formula  space group  case  theory  remark  defect formation energy [eV]
CsSrF3  P4/mbm  neutral Sr-on-Cs antisite, 40-atom cell, from the pure elements  optPBE-vdW  doubtful: it includes the strain energy of another functional's geometry  1.00